Calculated properties

compound  case  method  remark  net Cu atom uptake per ALD cycle at 100 °C [atoms/nm²]
thermal ALD of copper on Cu(111) with [CuI]3 as the precursor and B2H6 as the co-reactant  doses: 10 Pa for 2 s then 100 Pa for 10 s, with 5 s purges  a mean-field microkinetic model on optB88-vdW//rev-vdW-DF2 (worse than guessing on published processes)  this model missed its lab check; growth may be false or begin too cold, as the functionals may put it too far downhill; self-limited growth  0.44